First-principles data

Formula & Symmetry & Case & Functional & ΔE$_f$ [eV atom⁻¹] \\
\hline
LiMgN & Pnma & - & HSE06 hybrid DFT & -0.67 \\
CaBeO$_2$ & P3$_1$21, trigonal & - & r2SCAN meta-GGA & -3.06 \\
Hg$_8$Cd$_7$PdO$_{16}$ & C2/m, monoclinic & no spin & HSE06 hybrid DFT & -0.64 \\
TaZn7Ge8As12P4 & P1 & - & HSEsol & -0.15 \\
Ba$_4$Bi$_4$Se$_{11}$ & Pnnm, orthorhombic & - & r2SCAN+rVV10 & -1.25 \\
KSn(SO$_4$)F & P$\bar{1}$, triclinic & - & HSE06 hybrid DFT & -1.83 \\
Ni$_{32}$B & P$\bar{4}$3m, cubic & no spin & r2SCAN meta-GGA & 0.17 \\
stannite Cu$_2$CdSnTe$_4$ & - & - & r2SCAN+rVV10 & -0.24 \\
Sc3AgN & C2/c & - & r2SCAN meta-GGA & -1.02 \\
In$_4$SiSb$_2$Te & I$\bar{4}$2m, tetragonal & - & r2SCAN+rVV10 & -0.17 \\
Hg$_2$TeCl$_3$ & P2$_1$/c, monoclinic & - & r2SCAN+D4 & -0.70 \\
ScNbC$_2$ & R$\bar{3}$m, rhombohedral & - & r2SCAN meta-GGA & -0.75 \\